With HSE06+D3, we obtain for Kr [Im-3m] a strong-absorption onset (α = 10 μm⁻¹) of 9.199 eV, a power reflection coefficient at 589 nm of 2.248 %, a refractive index at 589 nm of 1.353, an absorption index k at 589 nm of 0.000, a refractive index at 193 nm of 1.430 and an absorption index k at 193 nm of 0.000. Measurements on Kr (solid, Fm-3m) find a refractive index of 1.346 (at 546.1 nm, solid at the triple point). Calculations on Ti5MoCu4 [P4/mmm, #123] with r2SCAN yield a cell volume per atom of 14.7 Å^3/atom. Calculations on Na2PbSnO4 [P-6m2, #187] with MACE-MPA-0 (machine-learned potential) yield a formation energy of -1.48 eV/atom. With HSE06, we obtain for Co3In2B2 [Cmmm] a theoretical energy gap of 0.00 eV. Calculations on SrRuCoO6 [P-31m, #162] with HSE06 yield a maximum local spin moment of 1.386 Bohr magnetons. Calculations on Cd4MnSe4Te [I-4, #82] with PBEsol yield a theoretical energy gap of 0.26 eV. Calculations on Au7Mn2 [P-31m, #162] with PBEsol (remark: not the ground state) yield a formation energy of 0.06 eV/atom. Calculations on FeCo5Ga2 [I4/mmm, #139] with MACE-MPA-0 (machine-learned potential) yield a cell volume per atom of 11.8 Å^3/atom. With PBEsol, we obtain for Mg3Hg2S4Te [Imm2, #44] a formation energy of -0.83 eV/atom. Calculations on Sn2S3Te [P3m1, #156] (uniaxially strained by -1.5% along [1-100]) with rev-vdW-DF2 yield a density of states within about 0.2 eV of the Fermi energy of 0.274 states/eV per atom, a strain-induced change in total energy of 0.960 meV atom⁻¹ and a uniaxial stress σ (positive in tension) of -0.874 GPa. With r2SCAN, we obtain for Sr2Mg2ZnAu3In4 [Cm] an average first-shell bond length around the In site of 2.867 Å. With r2SCAN+rVV10, we obtain for Zr2WReS8 [Pmm2] a cell parameter a of 3.315 Å, a lattice parameter b of 12.33 Å, a c-axis length of 5.863 Å, a density of 5.606 g/cc, a mean distance to the closest neighbouring atom of 2.436 Å and a shortest bond length from Re to its first coordination sphere of 2.408 Å. Calculations on C8H6Se2 [P21/c] (at 6 GPa) with r2SCAN+D3(BJ) (remark: without LO-TO splitting) yield a maximum zone-center phonon frequency (no LO-TO splitting) of 3290 cm-1. Calculations on ZrPdGe [P63mc, #186] with PBEsol+DMFT yield a theoretical energy gap of 0.00 eV. Calculations on NbSTe [Cm, #8] (under an applied pressure of 3 GPa) with r2SCAN+rVV10 yield a cell parameter a of 26.07 Å, a lattice parameter b of 3.471 Å, a c-axis length of 6.003 Å, a density of 6.281 g/cc, a mean distance to the closest neighbouring atom of 2.554 Å and a shortest bond length from S to its first coordination sphere of 2.408 Å. With PBEsol+DMFT, we obtain for Ir3Co4Rh [P4mm] (at 4.5 GPa) a long-time d-shell moment in the paramagnet (maximum over sites) of 1.220 Bohr magnetons, a largest equal-time local magnetic moment of any d shell of 1.733 Bohr magnetons and a quasiparticle mass renormalisation of 2.419. With N12, we obtain for CrCo3S6 [R-3, #148] a magnetization M of 0.08 μB/atom. Calculations on PdIn3 [Pmmn, #59] with r2SCAN yield a density of 8.392 g/cc, a mean distance to the closest neighbouring atom of 2.766 Å, a cell parameter a of 3.297 Å, a lattice parameter b of 6.012 Å, a c-axis length of 9.003 Å and an average first-shell bond length around the In site of 3.080 Å. With HSEsol, we obtain for Ti3Br2Cl4 [P3m1, #156] a theoretical energy gap of 0.88 eV. Calculations on Ta2Au9Ni [P4/mmm, #123] with EAM (force field) (remark: doubtful: it relaxed to a cell whose proportions differ from the given one's by over 8%) yield a cell volume per atom of 16.9 Å^3/atom. With PBEsol, we obtain for La2MnZnAs2S2 [P-4m2, #115] (under biaxial strain of +0.5% in the (100) plane) a magnetization M of 0.00 μB/atom. With HSE06, we obtain for LaYCu2Ni2 [P-3m1] a theoretical energy gap of 0.00 eV. Calculations on Cs2NaCrI6 [P-3m1, #164] with MN15-L yield a maximum local spin moment of 3.599 Bohr magnetons. With PBEsol, we obtain for In4GeSb2Se [I-42m] a bulk elastic modulus of 44 GPa. Calculations on an ultrathin sheet of Sn2SSe (biaxial in-plane strain ε = +0.75%) with PBEsol yield an EA of 3.41 eV. With r2SCAN+rVV10, we obtain for Ti3CrSe8 [P-3m1, #164] a cell volume per atom of 21.7 Å^3/atom. With PBEsol, we obtain for CsOsBr6 [R-3m] (remark: without LO-TO splitting) a maximum zone-center phonon frequency (no LO-TO splitting) of 227 cm-1. Calculations on C3H6N8O6 [P-1] with HSE06+D3(BJ) yield a theoretical direct band gap of 3.391 eV. Calculations on TiCo7 [P-6m2] with v2-sregTM (remark: doubtful) yield a theoretical energy gap of 0.00 eV. With HISS, we obtain for Ba2Au3Sn4As [P-4m2, #115] a theoretical energy gap of 0.00 eV. With GLLB-SC, we obtain for B6As5Sb [Pm, #6] (under biaxial strain of -3% in the (100) plane) a direction-averaged hole mass mh (harmonic mean) of 0.238 m_0. With PBEsol, we obtain for Cr6FePt5 [Immm, #71] (remark: doubtful) a theoretical energy gap of 0.00 eV.